First-principles data

When the (111) surface of PdCd₃ (Pm3̄m) (7.2 Å film) is calculated with DFT (PBE) (remark: doubtful), the D(E) averaged from about 0.2 eV below to about 0.2 eV above EF is 0.443 states/eV per atom.

When the (110) surface of Li₉Al₄ (P1̄) (13.0 Å film) is calculated with DFT (PBEsol) (remark: doubtful: it includes the strain energy of another functional's geometry), the surface energy γ is 1.0 J/m2.

We ran r²SCAN+rVV10 on Fe₂Co₂PdPtMn₂ (R3m) and found that its D(E) averaged from about 0.4 eV below to about 0.4 eV above EF is 0.529 states/eV per atom, its spin polarization P close to the Fermi level is -38.97 % and its highest spin magnetic moment among all atomic sites is 3.654 Bohr magnetons.

When Ti₂CN (P4/mmm) is calculated with DFT (PBEsol), the V/N is 10 Å^3/atom.

We ran PBE+D3 on the (111) surface of antifluorite sodium monosulfide (Fm3̄m) (15.1 Å film) and found that its electron affinity (EA) is 1.1 eV.

When diamond-cubic germanium (Fd3̄m) is calculated with PBE+D3, the computed electronic band gap is 0.0 eV.

We ran PET-MAD-S 1.6 (machine-learned potential) on a Vac_Te[0] center (site 1 of 2) in Zr₃Se₄Te₂ (P3m1) (36-atom cell, from the pure elements) (remark: doubtful: it includes the strain energy of another functional's geometry) and found that its defect formation energy is 2.6 eV.

We ran DFT (PBEsol) on an Y_Th center in ThTc₂Si₂ (I4/mmm) (under +1.6% of biaxial strain in the (001) plane (on the ordered crystal's own axes), 1 in 5) and found that its D(E) averaged from about 0.4 eV below to about 0.4 eV above EF is 0.859 states/eV per atom.

When a Cu_Pd center in LiPdGa₂ (Fm3̄m) (1 in 8) is calculated with DFT (PBEsol) (remark: doubtful: the k-mesh, or the interpolation on it, may be too coarse), the D(E) averaged from about 0.4 eV below to about 0.4 eV above EF is 0.239 states/eV per atom.

When PtSi (Pnma) is measured, the work function is 4.97 eV. When the (001) surface of orthorhombic platinum monosilicide (Pnma) (11.8 Å film) is calculated with DFT (PBEsol), the work function φ is 4.8 eV.

We ran PET-OMAD-S+D3(BJ) (machine-learned potential) on Ga₆AlInN₈ (Pm) and found that its E_mix (ref. Ga₃AlN₄ and Ga₃InN₄, both Pmc21) is 12.56 meV per atom.

We ran DFT (PBE) on the (001) surface of Ni (Fm-3m) (8.7 Å film) and found that its magnetic moment per atom is 0.7 μB per atom.

In experiments on TiO2 (rutile, P42/mnm), the electron affinity is 4 eV (single crystal, derived from Au barrier height, assuming effective mass 9 m0, Au Schottky barrier). We ran r²SCAN+rVV10 on the (110) surface of rutile (titanium(IV) oxide) (9.7 Å film) and found that its electron affinity (EA) is 6.0 eV.

We ran DFT (PBE) on the (112̄0) surface of Cd₂SSe (P3m1) (4.3 Å film) and found that its mean nearest-neighbour distance is 2.518 Å, its distance between the top and bottom atomic planes of the slab is 2.730 Å and its shortest nearest-neighbor distance is 2.484 Å.

When W (Im-3m) is measured, the mean surface energy is 2.9 J/m² (crystal-vapor). We ran WC on the (110) surface of bcc wolfram (8.9 Å film) (remark: doubtful: it includes the strain energy of another functional's geometry) and found that its surface energy γ is 3.5 J/m2.

We ran DFT (PBEsol) on the (112̄0) surface of TaNbC (P3m1) (7.8 Å film) and found that its surface energy γ is 3.5 J/m2.